Calculated properties

When a surface O atom (bonded to Si, and to Si of the adsorbate; 0.1 Å above the adsorbate-free surface's top heavy atom) beside the adsorbed product of the step O-SiMe2(NMe2)* → O-SiHMe2* + MeN=CH2 (earlier: SiMe2(NMe2)2 binds at O-H and loses NMe2 as HNMe2) on α-cristobalite SiO₂(101) surface with 4.9 single silanol groups per nm² (coverage 0.61 per nm²) is calculated with PBEsol ΔSCF on r2SCAN+rVV10 geometries (remark: its lab check passed, but had no case like this; the product may have lower forms), the O 1s XPS peak position on a binding-energy scale zeroed at the adsorbate-free surface's vacuum level and calibrated with one measured line is 537.60 eV and the XPS chemical shift of O 1s from the substrate component is -0.34 eV.